- In3P2Sb (Imm2): DFT-LDA (remark: doubtful: it includes the strain energy of another functional's geometry) enthalpy of formation -0.15 eV atom⁻¹
- BaSr2Hg3 (P-3m1, no. 164): PET-OMAD-S (machine-learned potential) enthalpy of formation -0.56 eV atom⁻¹
- Nb2MoCN2 (P-6m2, no. 187): r2SCAN meta-GGA enthalpy of formation -0.76 eV atom⁻¹
- ZrTiN (Pmn2_1, no. 31): DFT (PBEsol) enthalpy of formation -1.37 eV atom⁻¹
- rock-salt SrS (Fm-3m): r²SCAN+D3(BJ) enthalpy of formation -2.55 eV atom⁻¹; vs experimental value: formation enthalpy -472.4 kJ/mol, or -2.448 eV/atom (298 K)
- antiperovskite Sc3AlC: PET-OMAD-S (machine-learned potential) enthalpy of formation -0.63 eV atom⁻¹
- ordered Sc0.5Al0.5N (R3m, no. 160): DFT (PBEsol) enthalpy of formation -1.50 eV atom⁻¹
- RuAgCu2 (P3m1, no. 156): DFT (PBE) enthalpy of formation 0.28 eV atom⁻¹
- W3Ni (Pm-3m): PET-OMat-S (machine-learned potential) enthalpy of formation 0.18 eV atom⁻¹
- HfTaC2 (P4/mmm, no. 123), m/n superlattice, m = 1, n = 1: DFT (PBE) enthalpy of formation -0.85 eV atom⁻¹
- InGa2P3 (I-4m2, no. 119): DFT (PBE) enthalpy of formation -0.34 eV atom⁻¹
- Hf2ZrCN2 (P3m1, no. 156): DFT (PBE) (remark: doubtful: it includes the strain energy of another functional's geometry) enthalpy of formation -1.65 eV atom⁻¹
- AuIn2Sn (P-6m2, no. 187): r2SCAN meta-GGA enthalpy of formation -0.01 eV atom⁻¹
- LaCd2Ge2 (P-3m1, no. 164): WC (remark: doubtful: it includes the strain energy of another functional's geometry) enthalpy of formation -0.37 eV atom⁻¹
- TaSbS2 (P-6m2): PET-OMat-S (machine-learned potential) enthalpy of formation -0.77 eV atom⁻¹
- AgInSn (R3m, no. 160): DFT (PBE) enthalpy of formation 0.06 eV atom⁻¹